Simulation summary

* KNa4CuO2Se (space group #123), -1.5% uniaxial deformation along [001]: N12 volume 20.5 Å³ per atom